First-principles data

* Cu2O (Pn-3m), +2.25% uniaxial strain along [111], other dimensions held: r²SCAN strain energy 2.690 meV/atom, uniaxial stress σ (positive in tension) 2.979 GPa
* MgAg2Al2 (C2/m), +3.6% biaxial strain in the (001) plane: r²SCAN (remark: doubtful) strain energy 14.43 meV/atom
* epsilon-In2S3, +1% equibiaxial strain in (10-10), other strain components zero: PET-MAD-S 1.6+D3(BJ) (machine-learned potential) strain energy 2.474 meV/atom, mean in-plane normal stress in the tension-positive convention 1.747 GPa
* gamma-CuTi, -1.5% (110) biaxial strain: EAM (force field) strain energy 4.703 meV/atom, mean in-plane normal stress in the tension-positive convention -3.564 GPa
* Sr5BaSSe3Te2 (Cm), under uniaxial strain of -0.8% in the [100] direction: r2SCAN+D4 strain energy 0.549 meV/atom, uniaxial stress σ (positive in tension) -0.669 GPa
* RbCsGeCl4 (I4mm), under uniaxial strain of -1% in the [110] direction: r²SCAN strain energy 0.263 meV/atom, uniaxial stress σ (positive in tension) -0.259 GPa
* BeCN2 (I-4m2), +2% strain along [001], no Poisson relaxation: LDA strain energy 5.089 meV/atom, uniaxial stress σ (positive in tension) 9.719 GPa
* ThLi2Rb2O4 (C2/m), +2.25% equibiaxial strain in (010), other strain components zero: PBEsol strain energy 6.128 meV/atom, mean in-plane normal stress in the tension-positive convention 2.585 GPa
* full-Heusler AlFe2Ta, +2.4% equibiaxial strain in (110), other strain components zero: MS2 strain energy 23.02 meV/atom, mean in-plane normal stress in the tension-positive convention 12.41 GPa
* Nb2Ta2AsN3 (Pmm2), -1.6% (001) biaxial strain: MACE-MPA-0 (machine-learned potential) (remark: doubtful: it relaxed to a cell whose proportions differ from the given one's by over 8%) strain energy 7.785 meV/atom, mean in-plane normal stress in the tension-positive convention -6.186 GPa
* BeLiAs (P4/nmm), +1.5% (100) biaxial strain: r2SCAN+D3(BJ) strain energy 3.021 meV/atom, mean in-plane normal stress in the tension-positive convention 2.234 GPa
* SnNiAuIn (P3m1), -0.75% (11-20) biaxial strain: HSE06 (remark: doubtful) strain energy 1.105 meV/atom
* chalcopyrite CuBS2, +3% (110) biaxial strain: MS-PBEl strain energy 17.84 meV/atom, mean in-plane normal stress in the tension-positive convention 6.918 GPa
* Ge3Si2C (I-4m2), -1% (001) biaxial strain: PET-MAD-S 1.6 (machine-learned potential) strain energy 1.935 meV/atom, mean in-plane normal stress in the tension-positive convention -1.736 GPa
* LuY2LaO6 (P3m1), -1.5% (0001) biaxial strain: WC strain energy 5.460 meV/atom, mean in-plane normal stress in the tension-positive convention -4.287 GPa
* FeK2GeTe4 (I-42m), under uniaxial strain of -0.5% in the [001] direction: SevenNet-l3i5+D3(BJ) (machine-learned potential) strain energy 0.075 meV/atom, uniaxial stress σ (positive in tension) -0.162 GPa
* 8H-SiC (P63mc), under uniaxial strain of -3% in the [1-100] direction: LDA strain energy 14.62 meV/atom, uniaxial stress σ (positive in tension) -14.67 GPa
* SC16 GaAs, +1.5% (111) biaxial strain: r²SCAN strain energy 4.311 meV/atom, mean in-plane normal stress in the tension-positive convention 2.155 GPa
* Zn2HgMgSe4 (P-4m2), -4.5% equibiaxial strain in (001), other strain components zero: r2SCAN+SOC strain energy 43.09 meV/atom, mean in-plane normal stress in the tension-positive convention -6.728 GPa
* HgZn2Te3 (P3m1), +3.6% shear strain between [1-100] and [11-20]: Stillinger-Weber (force field) strain energy 2.476 meV/atom, τ_shear 0.727 GPa
* cubic perovskite ZrBaO3, +2% strain along [001], no Poisson relaxation: PET-MAD-S 1.6+D3(BJ) (machine-learned potential) strain energy 5.495 meV/atom, uniaxial stress σ (positive in tension) 5.744 GPa
* GeSbSe3 (R-3), +0.5% uniaxial strain along [1-100]: rVV10 strain energy 0.113 meV/atom, uniaxial stress σ (positive in tension) 0.261 GPa
* CdZn2STe2 (I-4m2), +1.5% uniaxial strain along [001]: MACE-MPA-0 (machine-learned potential) strain energy 0.624 meV/atom, uniaxial stress σ (positive in tension) 0.475 GPa
* FeSr2O2F2 (I4/mmm), under uniaxial strain of -3.6% in the [110] direction: PBEsol (remark: doubtful) strain energy 7.747 meV/atom, uniaxial stress σ (positive in tension) -5.155 GPa